Computed values

[PBE0-D3(BJ)//ωB97X-D3(BJ)] gas-phase dissociation Ir(EtCp)2 → Ir(EtCp) + EtCp (remark: not checked against measurements): energy required to break the bond at T = 0 K = 4.58 eV
[PBE0-D3(BJ)//ωB97X-D3(BJ)] gas-phase dissociation HfCp2(OH) → HfCp2 + OH (remark: not checked against measurements; a ground state's spin is unsure): energy required to break the bond at T = 0 K = 5.34 eV